Calculated properties

Calculations on Ge on the Zr site in polar orthorhombic zirconia with DFT (r2SCAN) yield a closest germanium–oxygen distance, charge state -2 of 2.00 angstrom and an off-center distance of the Ge dopant, charge state -2 of 0.23 angstrom.
Calculations on Ge on the Ti site in tetragonal barium titanate in P4mm, no. 99 with DD-RSH-CAM (remark: the perfect host is probably unstable at 0 K; this charge state isn't settled) yield a closest germanium–oxygen distance, charge state -2 of 1.92 angstrom and an off-center distance of the Ge dopant, charge state -2 of 0.16 angstrom.
Calculations on Ge on the Zr site in ordered Hf₀.₅Zr₀.₅O₂ in P2₁, no. 4 (ordered alloy) with DFT (r2SCAN) yield a closest germanium–oxygen distance, charge state -2 of 2.00 angstrom and an off-center distance of the Ge dopant, charge state -2 of 0.23 angstrom.
With DFT (r2SCAN), we obtain for Ge on the Sn site in ordered inverse spinel zinc orthostannate in P4₁22, no. 91 (remark: this charge state isn't settled) a closest germanium–oxygen distance, charge state +1 of 1.87 angstrom and an off-center distance of the Ge dopant, charge state +1 of 0.03 angstrom.
Calculations on Ge on the Ti site in rutile titanium dioxide with hybrid DFT (HSE06) yield a closest germanium–oxygen distance, charge state +2 of 1.79 angstrom, an off-center distance of the Ge dopant, charge state +2 of 0.28 angstrom, a closest germanium–oxygen distance, charge state 0 of 1.89 angstrom and an off-center distance of the Ge dopant, charge state 0 of 0.00 angstrom.
With DFT (r2SCAN), we obtain for Ge on Al's site in MgAl2O4 spinel in Fd-3m a closest germanium–oxygen distance, charge state +1 of 1.90 angstrom and an off-center distance of the Ge dopant, charge state +1 of 0.00 angstrom.
With DFT (r2SCAN), we obtain for Ge on the Dy site in cubic dysprosium oxide (substitutional site 8a, coordination number 6 with O ligands, mean bond length at the site 2.28 Å) a closest germanium–oxygen distance, charge state +1 of 1.99 angstrom and an off-center distance of the Ge dopant, charge state +1 of 0.00 angstrom.
Calculations on Ge on Ti's site in cubic SrTiO3 in Pm-3m with DFT (r2SCAN) (remark: this charge state isn't settled) yield a closest germanium–oxygen distance, charge state +2 of 1.79 angstrom, an off-center distance of the Ge dopant, charge state +2 of 0.23 angstrom, a closest germanium–oxygen distance, charge state +1 of 1.87 angstrom and an off-center distance of the Ge dopant, charge state +1 of 0.06 angstrom.
Calculations on Ge on Pb's site in Pb2ZrTiO6 in R3m (on the 3a site with 9 O neighbours at a mean 2.77 Å) with DD-RSH-CAM (remark: this charge state isn't settled) yield a closest germanium–oxygen distance, charge state +2 of 1.78 angstrom, an off-center distance of the Ge dopant, charge state +2 of 1.60 angstrom, a closest germanium–oxygen distance, charge state 0 of 1.92 angstrom and an off-center distance of the Ge dopant, charge state 0 of 0.52 angstrom.
With DD-RSH-CAM, we obtain for Ge on the Be site in wurtzite beryllium oxide in P6₃mc, no. 186 a closest germanium–oxygen distance, charge state -2 of 2.03 angstrom, an off-center distance of the Ge dopant, charge state -2 of 0.33 angstrom, a closest germanium–oxygen distance, charge state -4 of 1.95 angstrom and an off-center distance of the Ge dopant, charge state -4 of 0.46 angstrom.
Calculations on Ge on the Li site in LiNbO3-type lithium tantalate with DD-RSH-CAM (remark: this charge state isn't settled) yield a closest germanium–oxygen distance, charge state +3 of 1.87 angstrom, an off-center distance of the Ge dopant, charge state +3 of 0.23 angstrom, a closest germanium–oxygen distance, charge state +1 of 2.19 angstrom and an off-center distance of the Ge dopant, charge state +1 of 0.08 angstrom.
With DD-RSH-CAM, we obtain for Ge on the Sn site in cassiterite (tin dioxide) a closest germanium–oxygen distance, charge state +2 of 1.78 angstrom, an off-center distance of the Ge dopant, charge state +2 of 0.36 angstrom, a closest germanium–oxygen distance, charge state +1 of 1.84 angstrom, an off-center distance of the Ge dopant, charge state +1 of 0.15 angstrom, a closest germanium–oxygen distance, charge state 0 of 1.94 angstrom and an off-center distance of the Ge dopant, charge state 0 of 0.00 angstrom.